Calculated properties

Formula; Case; Method; Remark; Result
the gas-phase dissociative ionization e⁻ + TaCl4(OEt) → TaCl3(OEt)⁺ + Cl + 2 e⁻; -; ωB97M-V//ωB97X-D3(BJ); not checked against measurements; 0 K thermochemical threshold energy 10.25 eV
bare 4H-SiC(11-20); recoil ejection of C from the surface, single trajectory, topmost C bonded to 3 Si atoms of the slab and given 10.97 eV of kinetic energy along the outward normal, 1.07 nm² supercell, T = 0 K; r2SCAN molecular dynamics; -; vertical rise Δz of C at 55.41 fs 3.53 Å
cubic rocksalt (B1) GaN with zinc and zirconium substituting 4.17% and 4.17% of the cations, respectively; fully relaxed, single Ga44Zn2Zr2N48 SQS; DFT-PBEsol; not checked against measurements; lattice constant a 4.246 Å
β-Si3N4(0001) surface with OH and NH densities of 6.0 and 6.0 nm⁻², respectively; "reaction Ru(tmm)(CO)3 → Ru(tmm)(CO)2* + CO (Ru(tmm)(CO)3 = tricarbonyl(trimethylenemethane)ruthenium) at a full inhibitor layer of bis(dimethylamino)dimethylsilane (bound by SiMe2(NMe2)2 + H* → SiC4H12N* + C2H7N; 2.0 per nm²), less one molecule per cell,, 10 Pa gas pressure, 1.50 nm² cell"; transition-state theory on ωB97M-V//r2SCAN+rVV10; "not checked against measurements; the reference layer relaxed to a lower form; the slab has a lower form; with estimated vibrations"; "Arrhenius activation energy of the surface reaction starting from the adsorbed state at 250 °C 1.54 eV; log10 of the rate constant from the adsorbed state in s⁻¹ at 250 °C -1.2; log10 of the back-reaction rate constant in s⁻¹ at 250 °C 8.9; log10 of the reaction probability per surface collision at 250 °C -12.4"